transition-state theory on HSE06-D3(BJ)//r2SCAN+rVV10 predicts that the reaction HfCl4 → HfCl3* + Cl* at a full inhibitor layer of 1-hexyne (bound by BuCCH + OH* → C6H9* + H2O; 5.0 per nm²), less one molecule per cell, on amorphous HfO2 with 6.7 OH per nm² (1.19 nm² cell, gas at 10 Pa) (remark: not checked against measurements; from a constrained structure, not a true saddle; one patch of a glass that a learned potential made; the top may be a constrained point on the way into the layer; with estimated vibrations) has a log k (base 10, k in s⁻¹) for the surface reaction from the adsorbed state at 250 °C of 8.5.
transition-state theory on ωB97M-V//r2SCAN+rVV10 predicts that the reaction O-H* + GaMe3 → O-GaMe2* + CH4 (GaMe3 = trimethylgallium) at a full inhibitor layer of (dimethylamino)trimethylsilane (bound by SiMe3(NMe2) + H* → SiC3H9* + C2H7N; 2.8 per nm²) on a-SiO2 (4.1 OH/nm²) (1.45 nm² cell, gas at 10 Pa) (remark: not checked against measurements; one patch of a glass that a learned potential made; the slab has a lower form; with estimated vibrations) has an Ea(from adsorbed state, 250 °C) in the Arrhenius rate law of 1.55 eV, a log k (base 10, k in s⁻¹) for the surface reaction from the adsorbed state at 250 °C of -6.0, a log10(k_−1/s⁻¹) for the reverse step at 250 °C of -8.0 and a base-10 logarithm of the reactive sticking coefficient, 250 °C of -17.2.
transition-state theory on rev-vdW-DF2//r2SCAN+rVV10 predicts that the reaction [C4H9S]* + Ru(acac)2(CO)2 → [C4H9S]Ru(acac)2(CO)* + CO (Ru(acac)2(CO)2 = bis(acetylacetonato)dicarbonylruthenium) at a full inhibitor layer of butanethiol (bound by BuSH → C4H9S* + ½ H2; 5.6 per nm²), less one molecule per cell, on bare TiN(100) (1.78 nm² cell, gas at 10 Pa) (remark: not checked against measurements; a higher saddle may lie on the way; a structure isn't fully relaxed; from a constrained structure, not a true saddle; its electronic state is in doubt; the products lie above the transition state; the reference layer relaxed to a lower form; with estimated vibrations) has a lg(r_net / s⁻¹) per site, competing pathways excluded, T = 150 °C of -43.2, a lg(r_net / s⁻¹) per site, competing pathways excluded, T = 250 °C of -35.2 and a lg(r_net / s⁻¹) per site, competing pathways excluded, T = 350 °C of -29.8.
r2SCAN+rVV10 predicts that tris(tert-butoxy)(hydroxy)silane adsorbed on a full inhibitor layer of aniline (bound by aniline → C6H6N* + ½ H2; 1.9 per nm²), less one molecule per cell, on Ru (0001), bare (1.57 nm² cell) has a shortest distance from the molecule's H to an inhibitor's N of 1.56 Å, a shortest distance from the molecule's O to the surface's Ru of 2.31 Å, a z(Si, precursor) − z(top heavy atom, undisturbed layer) of 1.4 Å and a net Bader charge on the adsorbed molecule of -0.11 e.
transition-state theory on r2SCAN+rVV10 predicts that the reaction [C4H12NSi]* + Ru(tmm)(CO)3 → [C4H12NSi]Ru(tmm)(CO)2* + CO (Ru(tmm)(CO)3 = tricarbonyl(trimethylenemethane)ruthenium) at a full inhibitor layer of bis(dimethylamino)dimethylsilane (bound by SiMe2(NMe2)2 + H* → SiC4H12N* + C2H7N; 2.0 per nm²) on amorphous MoO3 surface bearing 4.1 OH groups per square nanometer, a model of the native oxide on Mo metal (1.46 nm² cell, gas at 10 Pa) (remark: not checked against measurements; an unconfirmed saddle; one patch of a glass that a learned potential made; with estimated vibrations) has a lg(r_net / s⁻¹) per site, competing pathways excluded, T = 150 °C of -15.9, a lg(r_net / s⁻¹) per site, competing pathways excluded, T = 250 °C of -12.9 and a lg(r_net / s⁻¹) per site, competing pathways excluded, T = 350 °C of -10.9.
transition-state theory on optB88-vdW//r2SCAN+rVV10 gives bis(diethylamino)silane adsorbed on a full inhibitor layer of aniline (bound by aniline → C6H6N* + ½ H2; 2.7 per nm²), less one molecule per cell, on W (110), bare (1.48 nm² cell) (remark: not checked against measurements; with estimated vibrations) a kB T² d ln k_des/dT for molecular desorption at 250 °C of 2.05 eV, a 150 °C rate constant for desorption as the intact molecule, as log10(k/s⁻¹) of -3.9, a 250 °C rate constant for desorption as the intact molecule, as log10(k/s⁻¹) of 0.8 and a 350 °C rate constant for desorption as the intact molecule, as log10(k/s⁻¹) of 3.9.
transition-state theory on optB88-vdW//r2SCAN+rVV10 predicts that the reaction HfCl4 → HfCl3* + Cl* at a full inhibitor layer of aniline (bound by aniline → aniline*; 0.9 per nm²) on amorphous Al2O3 with a surface F density of 7.2 nm⁻² (1.11 nm² cell, gas at 10 Pa) (remark: not checked against measurements; in the adsorbed product the ligand only bridges to the surface; one patch of a glass that a learned potential made; the product can fall back, so it assumes a further step that takes 1 s; the slab has a lower form; with estimated vibrations) has a lg(r_net / s⁻¹) per site, competing pathways excluded, T = 150 °C of -1.3, a lg(r_net / s⁻¹) per site, competing pathways excluded, T = 250 °C of -2.6 and a lg(r_net / s⁻¹) per site, competing pathways excluded, T = 350 °C of -4.5.
transition-state theory on r2SCAN+rVV10 predicts that the reaction SiH2(NEt2)2 → C8H21N2Si* + H* (by C-H scission; SiH2(NEt2)2 = bis(diethylamino)silane) at a full inhibitor layer of butanethiol (bound by BuSH → C4H9S* + ½ H2; 6.1 per nm²) on bare Cu(111) (1.48 nm² cell, gas at 10 Pa) (remark: not checked against measurements; a surface atom is drawn up, over an unknown barrier; from a constrained structure, not a true saddle; the final products' energy is unknown; with estimated vibrations) has a lg(r_net / s⁻¹) per site, competing pathways excluded, T = 150 °C of -38.2, a lg(r_net / s⁻¹) per site, competing pathways excluded, T = 250 °C of -31.4 and a lg(r_net / s⁻¹) per site, competing pathways excluded, T = 350 °C of -26.8.
transition-state theory on optB88-vdW//r2SCAN+rVV10 gives the reaction MoF6 → MoF4* + F* + F* at a full inhibitor layer of pyridine (bound by pyridine → C5H4N* + ½ H2; 4.6 per nm²) on Mo (110), bare (1.54 nm² cell, gas at 10 Pa) (remark: not checked against measurements; each molecule is taken to wait as the bound ion; from a constrained structure, not a true saddle; the inhibitors move aside, over an unknown barrier; the top may be a constrained point on the way into the layer; with estimated vibrations) a log10(k_−1/s⁻¹) for the reverse step at 400 °C of 8.8.
optB88-vdW//r2SCAN+rVV10 predicts that the reaction Ru(acac)2* + H2 → RuH(acac)* + Hacac on AlN(0001), with NH2 on three in four of the top Al atoms and NH3 on the rest, carrying the product of N-H* + Ru(acac)3 → N-Ru(acac)2* + Hacac (1.00 nm² cell) (remark: not checked against measurements; the gaseous product is hardly bound there; the polar slab has an unscreened field; the precursor's own reaction is doubtful) has a reaction energy to the adsorbed products, relative to the separated reactants of 0.92 eV.
transition-state theory on HSE06-D3(BJ)//r2SCAN+rVV10 predicts that the reaction N-H* + MoCp2H2 → N-MoH2(C5H5)* + CpH (MoCp2H2 = bis(cyclopentadienyl)dihydridomolybdenum) at a full inhibitor layer of acetic acid (bound by AcOH + NH2* → C2H3O2* + NH3; 4.3 per nm²) on amorphous Si3N4, surface groups: 4.3 NH2/nm² + 4.3 NH/nm² (1.16 nm² cell, gas at 10 Pa) (remark: not checked against measurements; from a constrained structure, not a true saddle; its edge-sharing tetrahedra may be unusually reactive; one patch of a glass that a learned potential made; the slab has a lower form; with estimated vibrations) has a log k (base 10, k in s⁻¹) for the surface reaction from the adsorbed state at 250 °C of -22.8.
r2SCAN+rVV10 gives pyridine adsorbed on pristine cubic TaN(100), distorted (1.54 nm² cell) (remark: not checked against measurements; a structure isn't fully relaxed; the ideal slab's distortion is peculiar to this cell) a molecular adsorption energy (negative if bound) of -2.55 eV.